Calculated properties

When CuInSSe (Cc) is calculated with PET-OMat-S (machine-learned potential), the compression modulus is 58 GPa.
When BaCaPt3O8 (R3m) is calculated with SevenNet-0 (machine-learned potential), the compression modulus is 120 GPa.
When ordered Sn0.25Ge0.125Si0.625 (Cm) is calculated with DFT-PBEsol, the compression modulus is 72 GPa.
When ordered MgZnSi0.5Ge0.5O4 (Cm) is calculated with rigid-ion Morse (force field), the compression modulus is 105 GPa.
We ran PET-MAD-S 1.6 (machine-learned potential) on ordered Hg0.25Zn0.75Te0.5Se0.5 (Cm) and found that its compression modulus is 49 GPa.
When TaSiC2 (P63mc) is calculated with SevenNet-l3i5 (machine-learned potential), the compression modulus is 183 GPa.
When Ga2AlP2As (P3m1) is calculated with SevenNet-0 (machine-learned potential), the compression modulus is 74 GPa.
We ran PET-MAD-S 1.6 (machine-learned potential) on NbVN2 (P-6) and found that its compression modulus is 293 GPa.
We ran PET-MAD-S 1.6 (machine-learned potential) on Pb5S4Se (R-3m) and found that its compression modulus is 55 GPa.
We ran PET-MAD-S 1.6 (machine-learned potential) on ordered GaAs0.2Sb0.8 (I-4m2) and found that its compression modulus is 52 GPa.
We ran PET-OMat-S (machine-learned potential) on ordered Sn0.5Ge0.5S0.5Te0.5 (R3m) and found that its compression modulus is 30 GPa.
When Rb4ClF3 (Pm-3m) is calculated with PBE+D3, the compression modulus is 20 GPa.
When ordered In0.2Ga0.8P (Cm) is calculated with DFT-PBEsol, the compression modulus is 81 GPa.
When antiperovskite Ca3SnO (Pm-3m) is calculated with DFT-PBE, the compression modulus is 57 GPa.
When Ba2SrNb3O9 (P-3m1) is calculated with MACE-MPA-0 (machine-learned potential), the compression modulus is 160 GPa.
When Mg2CdAs2 (P-4m2) is calculated with DFT-PBE, the compression modulus is 56 GPa.
We ran DFT-PBE on CrFeB8 (P2/m) and found that its compression modulus is 273 GPa.
We ran SevenNet-0 (machine-learned potential) on ZrSiC2 (R3m) (remark: doubtful: the cell is unstable against strain in DFT) and found that its compression modulus is 175 GPa.
When C3Si7 (Imm2) is calculated with PET-OMAD-S (machine-learned potential), the compression modulus is 138 GPa.
We ran DFT-PBE on ordered Mg0.5Zn0.5O (P4/mmm) and found that its compression modulus is 159 GPa.
We ran MACE-MPA-0 (machine-learned potential) on Sn3ZnO4 (Pm-3m) and found that its compression modulus is 99 GPa.
When cubic CaTiO3 (Pm-3m) is calculated with AM05+U, the compression modulus is 181 GPa. In the lab, CaTiO3 (Pnma) shows a bulk modulus of 176 GPa.
When PbCdTe2 (R-3m) is calculated with DFT-PBE, the compression modulus is 44 GPa.
We ran MACE-MPA-0+D3(BJ) (machine-learned potential) on ordered Sn0.5Si0.5O2 (I41md) and found that its compression modulus is 219 GPa.